DFT results

bare monoclinic-phase HfO2 (001) substrate, C atom (bonded to F and 2 C, and to Hf of the surface) of intact adsorbed hexafluorobutadiene, surface coverage 0.95 nm⁻² by PBEsol ΔSCF on r2SCAN+rVV10 geometries (remark: its lab check passed, but had no case like this; the surface is metastable, as it has a lower form; at best metastable, as a reacted form is lower; a bond of the surface opens) -> core-level C 1s binding energy (from the vacuum level of the adsorbate-free surface, calibrated to one measured line) 291.93 eV
bare a-Al2O3, C atom (bonded to H, N and C; one of 2 alike) of intact adsorbed pyridine, surface coverage 0.90 nm⁻² by HSE06 ΔSCF on r2SCAN+rVV10 geometries (remark: one small patch, and a learned potential made the glass; a bond of the surface opens) -> core-level C 1s binding energy (from the vacuum level of the adsorbate-free surface, calibrated to one measured line) 292.84 eV
hydroxylated monoclinic ZrO2(-111), with 4.5 bridging OH per nm², C atom (bonded to 3 H and C; one of 3 alike) of intact adsorbed tBuCOOH, coverage 0.75 per nm² by HSE06 ΔSCF on r2SCAN+rVV10 geometries (remark: its lab check passed, but had no case like this; at best metastable, as a reacted form is lower) -> core-level C 1s binding energy (from the vacuum level of the adsorbate-free surface, calibrated to one measured line) 290.22 eV
Ru(0001) with one fcc-bound H atom per top-layer Ru atom, C atom (in a molecule with no bond to the surface; bonded to 3 H and Si; one of 3 alike) of intact adsorbed SiMe3(NMe2), surface coverage 0.99 nm⁻² by RPBE ΔSCF on r2SCAN+rVV10 geometries (remark: its lab check passed, but had no case like this; the hole is probably overscreened in this small cell) -> core-level C 1s binding energy (from the Fermi level, calibrated to one measured line) 283.86 eV
clean β-Si3N4(0001) slab, C atom (bonded to 3 H and C; 1.8 Å above the adsorbate-free surface's top heavy atom) of intact adsorbed Ti(OiPr)4, surface coverage 0.67 nm⁻² by PBEsol ΔSCF on r2SCAN+rVV10 geometries (remark: its lab check passed, but had no case like this; the surface is metastable, as it has a lower form) -> core-level C 1s binding energy (from the vacuum level of the adsorbate-free surface, calibrated to one measured line) 290.72 eV
clean anatase TiO2(101) surface, C atom (in C8H24N4Ta; bonded to 3 H and N; C-N 1.45 Å; one of 2 alike) of the adsorbed product of the step Ta(NMe2)5 → Ta(NMe2)4* + NMe2*, surface coverage 0.86 nm⁻² by r2SCAN ΔSCF on r2SCAN+rVV10 geometries (remark: its lab check passed, but had no case like this; the product may have lower forms) -> core-level C 1s binding energy (from the vacuum level of the adsorbate-free surface, calibrated to one measured line) 291.50 eV
α-cristobalite SiO2(101) surface with 4.9 single silanol groups per nm², C atom (in C4H11GaN2; bonded to 2 H and N) of the adsorbed product of the step O-Ga(NMe2)2* + H → O-Ga(NMe2)(NMeCH2)* + H2 (earlier: Ga(NMe2)3 monomer binds at O-H and loses NMe2 as HNMe2), surface coverage 0.61 nm⁻² by PBEsol ΔSCF on r2SCAN+rVV10 geometries (remark: its lab check passed, but had no case like this; the product may have lower forms) -> core-level C 1s binding energy (from the vacuum level of the adsorbate-free surface, calibrated to one measured line) 290.29 eV
clean Pt(111) surface, C atom (in CH3Ga; bonded to 3 H and Ga) of reacted GaMe3 (split into CH3Ga (on Pt) and 2 × CH3 (on Pt)), surface coverage 0.94 nm⁻² by PBEsol ΔSCF on r2SCAN+rVV10 geometries (remark: its lab check passed, but had no case like this; other products may be lower) -> core-level C 1s binding energy (from the Fermi level, calibrated to one measured line) 283.65 eV
clean β-Ga2O3(010) slab, C atom (in C4H12NSi; bonded to 3 H and N; 2.5 Å above the adsorbate-free surface's top heavy atom) of reacted SiMe2(NMe2)2 (split into C4H12NSi (on Ga and O) and C2H6N (on Ga)), surface coverage 0.73 nm⁻² by PBEsol ΔSCF on r2SCAN+rVV10 geometries (remark: its lab check passed, but had no case like this; the surface is metastable, as it has a lower form; other products may be lower) -> core-level C 1s binding energy (from the vacuum level of the adsorbate-free surface, calibrated to one measured line) 292.00 eV
structurally distorted (100)-oriented cubic TaN with a bare surface, C atom (bonded to 2 H, N and C; one of 4 alike) of intact adsorbed Zr(NEtMe)4, surface coverage 0.65 nm⁻² by PBEsol ΔSCF on r2SCAN+rVV10 geometries (remark: its lab check passed, but had no case like this; the thin slab distorts; the surface is metastable, as it has a lower form; the slab is probably too thin, so it may be 0.4 eV off; the hole is probably overscreened in this small cell) -> core-level C 1s binding energy (from the Fermi level, calibrated to one measured line) 286.36 eV